Simulation summary

1. LiYPtSn (F-43m): r2SCAN meta-GGA mean atomic volume 18.8 Å³ per atom
2. ordered Sr$_{2}$BO$_{3}$Br$_{0.5}$Cl$_{0.5}$ (P3m1, #156), lattice parameters set to Ba$_{4}$B$_{2}$O$_{6}$BrCl values: DFT (PBEsol) calculated E$_{g}$^dir 3.192 eV
3. L12 Pt$_{3}$Cd, lattice parameters set to Pt$_{3}$In values: r2SCAN meta-GGA (remark: doubtful) electronic density of states near the Fermi level (within about 0.2 eV) 0.946 states/eV per atom, mean Fermi speed 4.187 10⁵ m/s
4. half-Heusler lithium zinc arsenide, uniaxial strain ∥ [110]: +2%: HSE06 hybrid DFT calculated band gap E$_{g}$ 1.49 eV [experiment: unstrained LiZnAs (F-43m): band gap 1.5 eV (direct)]
5. CsScS$_{2}$ (P$\bar{3}$m1, #164): r2SCAN meta-GGA orientationally averaged effective hole mass (harmonic average) 0.537 m_e
6. Cs$_{2}$PbMnBr$_{6}$ (P$\bar{3}$m1, #164): MGGAC maximum spin magnetic moment on a single atom 4.586 μB
7. Cs$_{3}$Nb$_{2}$BiO$_{9}$ (P$\bar{3}$m1, #164): LAK (remark: doubtful) orientationally averaged effective hole mass (harmonic average) 1.458 m_e
8. W3Rh (Pm-3m): DFT-LDA calculated band gap E$_{g}$ 0.00 eV
9. Ba$_{4}$PoTe$_{3}$ (Pm$\bar{3}$m, #221), +2.4% biaxial strain parallel to (001): r2SCAN+D4 minimum optical phonon frequency ω$_{min}$ at the Γ point (imaginary modes negative) 37.97 cm^-1, mean electronic dielectric constant ε$_{∞}$ 5.383, mean long-wavelength refractive index 2.320
10. CsSrBiBr$_{6}$ (P312, #149): DFT (PBEsol) (remark: without LO-TO splitting) highest phonon wavenumber at q = 0 (without LO–TO splitting) 160 cm^-1
11. Mn$_{2}$Ge (P6$_{3}$/mmc, #194), shear strain of +4.5% between the [0001] and [11$\bar{2}$0] directions: HSE06 hybrid DFT (remark: doubtful) minimum optical phonon frequency ω$_{min}$ at the Γ point (imaginary modes negative) 74.02 cm^-1
12. BaRhAl$_{2}$ (R$\bar{3}$m, #166): DFT (PBEsol) mean atomic volume 23.8 Å³ per atom
13. Ba2GeO4 (I4/mmm): GW (G₀W₀@PBEsol) calculated E$_{g}$^dir 4.626 eV
14. Au2In2Sb (P-3m1): r2SCAN meta-GGA mean atomic volume 24.1 Å³ per atom
15. InAl$_{2}$N$_{3}$ (P$\bar{3}$m1, #164), 6 GPa: GLLB-SC calculated band gap E$_{g}$ 4.42 eV
16. B-Ta2O5 (C2/c), at 9 GPa: DFT (PBEsol) minimum optical phonon frequency ω$_{min}$ at the Γ point (imaginary modes negative) 85.19 cm^-1, mean electronic dielectric constant ε$_{∞}$ 5.810, mean long-wavelength refractive index 2.410 [experiment: Ta2O5 (phase not stated) at ambient pressure: electronic permittivity 4.84 (from refractive index squared), refractive index 2.28 (at 400 nm)]